Calculated properties

atom of carbon in place of silicon at the coincidence boundary between Si-terminated (111) CoSi2 and N-terminated (0001) TaN of the WC structure type, one solute atom per 0.86 nm², matched at 7:12 surface cells, rotated by 10.9°, TaN strained by -2.2% and -2.2% | DFT-PBEsol (remark: not checked against measurements; an idealized interface, with no sites tried inside the TaN; a lower structure may exist; the clean interface may be only metastable) | segregation energy from a substitutional site in bulk CoSi2 (negative if bound) (most stable site) -0.98 eV
Si-site Cl at the coincidence heterointerface of CoSi2(111) (Si termination) with Ru(0001), substituting for Si 2.5 Å from the interface plane, one solute atom per 0.86 nm², matched at 7:13 surface cells, rotated by 5.2°, Ru strained by 2% and 2% | DFT (r2SCAN) (remark: not checked against measurements; an idealized interface, with no sites tried inside the Ru) | segregation energy from a substitutional site in bulk CoSi2 (negative if bound) -0.19 eV
Cl substituting for Co at the coincidence interface of Si-terminated CoSi2(111) with N-terminated wurtzite AlN(000-1), substituting for Co 1.1 Å from the interface plane, one solute atom per 1.10 nm², matched at 9:13 surface cells, rotated by 13.9°, AlN strained by 0.7% and 0.7% | DFT (r2SCAN) (remark: not checked against measurements; an idealized interface, with no sites tried inside the AlN) | segregation energy from a substitutional site in bulk CoSi2 (negative if bound) -1.08 eV
S substituting for Co at the Σ3 (112)[1-10] symmetric tilt grain boundary in fluorite CoSi2, substituting on the most open Co site, one solute atom per 1.04 nm² | DFT (r2SCAN) (remark: not checked against measurements) | segregation energy from a substitutional site in bulk CoSi2 (negative if bound) 0.16 eV
Si-site C at the coincidence heterointerface of CoSi2(111) (Si termination) with Ti(0001), substituting for Si 0.9 Å from the interface plane, one solute atom per 0.86 nm², matched at 7:12 surface cells, rotated by 10.9°, Ti strained by -2.2% and -2.2% | DFT (r2SCAN) (remark: not checked against measurements; an idealized interface, with no sites tried inside the Ti; the partner has distorted; the host has moments that may be an artifact; the interface was relaxed in a higher electronic state) | segregation energy from a substitutional site in bulk CoSi2 (negative if bound) -2.03 eV
As substituting for Si at the coincidence interface of Si-terminated CoSi2(111) with two sheets of graphene, one solute atom per 1.10 nm², matched at 3:7 surface cells, rotated by 10.9°, graphene strained by 0.1% and 0.1% | RPBE+D4 (remark: not checked against measurements; an idealized interface, with no sites tried inside the graphene) | segregation energy from a substitutional site in bulk CoSi2 (negative if bound) (most stable site) -1.45 eV
Sb substituting for Si at the coincidence interface of Si-terminated CoSi2(111) with β-Si3N4(0001), substituting for Si 2.3 Å from the interface plane, one solute atom per 0.49 nm², matched at 4:1 surface cells, rotated by 0°, Si3N4 strained by -1.2% and -1.2% | DFT (r2SCAN) (remark: not checked against measurements; an idealized interface, with no sites tried inside the Si3N4) | segregation energy from a substitutional site in bulk CoSi2 (negative if bound) 0.23 eV
substitutional Co on the Si site at the CoSi2(111)/3C-SiC(111) coincidence interface (both sides Si-terminated), one antisite atom per 1.10 nm², matched at 9:13 surface cells, rotated by 13.9°, SiC strained by 1.5% and 1.5% | DFT (r2SCAN) (remark: not checked against measurements; an idealized interface, with no sites tried inside the SiC) | segregation energy from a substitutional site in bulk CoSi2 (negative if bound) (most stable site) -0.29 eV